crystal	system	theory	remark	result
amorphous Al2O3 film on amorphous InGaZn4O7	Al atom (bonded to 3 O at 1.76 to 1.78 Å and 1 N at 1.89 Å; bonded to the added N; 5.2 Å into the amorphous Al2O3 from the interface) at an O vacancy with added N (charge +1; 5.3 Å into the amorphous Al2O3 from the interface) in a stack	r2SCAN ΔSCF on HSE06 geometries	atoms' shifts narrowly missed their lab check; one small model of the interface; the frozen core made Al's shifts 12% off in test molecules	Al 2p binding energy shift with respect to the same atom without the defect 0.09 eV
amorphous Al2O3 film on amorphous InGaZnO4	Al atom (bonded to 1 F at 1.76 Å and 4 O at 1.78 to 2.03 Å; bonded to the added F; 0.7 Å into the amorphous Al2O3 from the interface) at an O vacancy with added H and F (charge +2; 0.6 Å into the amorphous InGaZnO4 from the interface) in a stack	r2SCAN ΔSCF on HSE06 geometries	atoms' shifts narrowly missed their lab check; one small model of the interface; includes a wider rearrangement of the stack; an unsure alignment; the frozen core made Al's shifts 12% off in test molecules	ΔBE(Al 2p) vs. the interior mean of defect-free amorphous Al2O3 0.87 eV
Al2O3 on (0001) GaN	Al atom (bonded to 4 O at 1.76 to 1.81 Å; 2.3 Å from the defect's centre; 4.7 Å into the amorphous Al2O3 from the interface at the Ga face (0001) of GaN) at interstitial H (charge +1; 2.6 Å into the amorphous Al2O3 from the interface at the Ga face (0001) of GaN) in a stack	r2SCAN ΔSCF on HSE06 geometries	atoms' shifts narrowly missed their lab check; one small model of the interface; the glass has partly ordered; the frozen core made Al's shifts 12% off in test molecules	ΔBE(Al 2p) vs. the interior mean of defect-free amorphous Al2O3 0.67 eV